Calculated properties

With r2SCAN, we obtain for Zn$_{2}$Pt$_{6}$Pd (C2/m, No. 12) a unscreened plasma energy of free electrons of 5.47 eV, a least unscreened plasma energy over polarisations of 4.82 eV, a lowest plasmon of 21.92 eV, a plasmonic quality −ε1/ε2 at 633 nm of 0.62, a sunlight absorbed by an opaque piece of 30 % and a daylight through a 10 nm film of 24 %.
With r2SCAN, we obtain for YPtAl4Ge2 (R-3m) a unscreened plasma energy of free electrons of 3.68 eV, a least unscreened plasma energy over polarisations of 2.58 eV, a lowest plasmon of 16.42 eV, a sunlight absorbed by an opaque piece of 51 %, a daylight through a 10 nm film of 20 % and a width of hyperbolic range of 0.00 eV.
With r2SCAN, we obtain for Pd2Au3Sn2 (C2/m) a unscreened plasma energy of free electrons of 5.38 eV, a least unscreened plasma energy over polarisations of 5.13 eV, a lowest plasmon of 12.38 eV, a plasmonic quality −ε1/ε2 at 633 nm of 0.80, a sunlight absorbed by an opaque piece of 31 % and a daylight through a 10 nm film of 29 %.
With r2SCAN, we obtain for Ni$_{12}$CaP$_{6}$ (R$\bar{3}$m, No. 166) a unscreened plasma energy of free electrons of 2.16 eV, a lowest plasmon of 19.75 eV, a sunlight absorbed by an opaque piece of 47 %, a daylight through a 10 nm film of 35 %, a width of hyperbolic range of 0.00 eV and a mean interband ε2 from 800 to 2500 nm of 38.
Calculations on SrMg3Al (P21/m) with r2SCAN yield a unscreened plasma energy of free electrons of 3.61 eV, a least unscreened plasma energy over polarisations of 3.04 eV, a lowest plasmon of 10.57 eV, a plasmonic quality −ε1/ε2 at 633 nm of 0.51, a sunlight absorbed by an opaque piece of 32 % and a daylight through a 10 nm film of 20 %.
Calculations on InTiHf$_{2}$N (P4/mmm, No. 123) with r2SCAN yield a unscreened plasma energy of free electrons of 1.84 eV, a lowest plasmon of 16.40 eV, a sunlight absorbed by an opaque piece of 48 %, a daylight through a 10 nm film of 23 %, a width of hyperbolic range of 0.00 eV and a mean interband ε2 from 800 to 2500 nm of 33.
Calculations on LaBaTe$_{2}$ (P6$_{3}$/mmc, No. 194) with r2SCAN+rVV10 yield a unscreened plasma energy of free electrons of 3.06 eV, a least unscreened plasma energy over polarisations of 2.94 eV, a lowest plasmon of 1.35 eV, a width of clear window above plasmon of 0.00 eV, a sunlight absorbed by an opaque piece of 70 % and a daylight through a 10 nm film of 83 %.
With r2SCAN, we obtain for Ti2VB2 (Immm) a unscreened plasma energy of free electrons of 3.45 eV, a least unscreened plasma energy over polarisations of 2.46 eV, a lowest plasmon of 10.70 eV, a sunlight absorbed by an opaque piece of 44 %, a daylight through a 10 nm film of 23 % and a width of hyperbolic range of 0.00 eV.